Computed values

| Compound | Space group | Case | Functional | Remark | Result |
|---|---|---|---|---|---|
| Zn2CaPSb | #47 | - | PET-MAD-S 1.6 (machine-learned potential) | - | average volume per atom 22.7 A^3/atom |
| Mo2S3Se | - | sheet | LDA | doubtful | ionization potential 5.79 eV |
| Na6Cr2O8BrCl | P4mm | - | LDA | doubtful | orientationally averaged effective hole mass (harmonic average) 4.479 m_0 |
| beta-MgCl2 | P-3m1 | - | PBE+D3(BJ) | - | lowest zone-center optical phonon frequency (negative if imaginary) 157.6 cm^-1; mean high-frequency relative permittivity 2.894 |
| Hf2ZrVTe8 | P-3m1 | - | PBE+D3(BJ) | - | formation enthalpy -0.69 eV/atom |
| Ge2As2Te5 | #164 | (0001) biaxial strain, ε = -0.8% | rev-vdW-DF2 | - | lattice strain perpendicular to the (0001) planes 0.807 % |
| Sc2Y3N5 | #166 | - | PBE | - | average volume per atom 13.4 A^3/atom |
| BaSrFeBiO6 | F-43m | +3.6% biaxial strain in the (001) plane | LDA | not the ground state; doubtful | electronic density of states near the Fermi level (within about 0.2 eV) 0.068 states/eV per atom; electron spin polarization in an energy window around E_F -51.36 % |
| AlGaInN3 | #156 | (11-20) biaxial strain, ε = -1.5% | PBE | without LO-TO splitting | highest Γ-point phonon frequency 645 cm^-1 |
| AlInO3 | #155 | - | PBEsol | doubtful | orientationally averaged effective hole mass (harmonic average) 1.837 m_0 |
| Bi2FeAlO6 | R3 | - | MACE-MPA-0 (machine-learned potential) | - | average volume per atom 12.4 A^3/atom |
| Al3SbAs2 | P3m1 | - | r2SCAN | - | calculated VBM–CBM gap 1.05 eV |
| Ni3TiGeSi3 | #6 | (001) biaxial strain, ε = +1.5% | PBE | - | d_max from Ge to its first coordination shell 2.789 Å; lattice strain perpendicular to the (001) planes -1.734 % |
| Cr3Nb2Mo3N8 | #6 | - | PBEsol | not the ground state | average Mo-site bond length (6 nearest neighbors) 2.163 Å |
| lead hafnium oxide | #87 | +3% biaxial strain in (001), no Poisson relaxation | MACE-MPA-0 (machine-learned potential) | - | strain energy 7.296 meV per atom; mean in-plane stress (negative in compression) 1.917 GPa |
| CdAuSb | P4/nmm | - | PET-OMat-S (machine-learned potential) | - | formation enthalpy 0.03 eV/atom |
| Ti3Co3Ge2Si | P-6 | +2% biaxial strain in the (0001) plane | PBEsol | - | average volume per atom 13.3 A^3/atom |
| PtLi8O6 | #148 | - | PBEsol | - | calculated VBM–CBM gap 2.18 eV |
| Ga2Al2As3Bi | #6 | - | PBE+D3(BJ) | - | average volume per atom 25.0 A^3/atom |
| InCu | #156 | - | PBEsol | - | formation enthalpy 0.22 eV/atom |
| In3AsSb2 | #44 | 4 GPa | r2SCAN | - | average volume per atom 30.6 A^3/atom |
| VTiO4 | #14 | - | r2SCAN | - | magnetization M 0.17 μ_B/atom |
| ordered Cd0.25Zn0.5Hg0.25Se0.5Te0.5 | #35 | - | r2SCAN | - | formation enthalpy -0.54 eV/atom |
| ordered Ga0.5Al0.5Bi | #156 | - | PET-OMAD-S (machine-learned potential) | - | lowest zone-center optical phonon frequency (negative if imaginary) 27.36 cm^-1 |